Calculations on C on Al's site in wurtzite AlN (P63mc) (charge +2, Cs symmetry) with HSE06 at r2SCAN's lattice yield a ⟨d(C–N)⟩ over 3 N neighbors of the defect C of 1.409 Å.